Simulation summary

1. Ga₃In₂As₄Sb (R3m): PET-MAD-S 1.6 (machine-learned potential) mean atomic volume 26.3 Å³ per atom
2. Mn-Sn-Al compound Mn₃Sn₂Al (Cmmm): PET-OMat-S (machine-learned potential) (remark: not the ground state) mean atomic volume 16.4 Å³ per atom
3. CoSr₂BaSi₂O₈ (P3̄m1): rigid-ion Morse (force field) mean atomic volume 13.6 Å³ per atom
4. strontium gallium nitride (SrGaN) (P4/nmm), -1% [100] uniaxial strain: r²SCAN mean atomic volume 18.6 Å³ per atom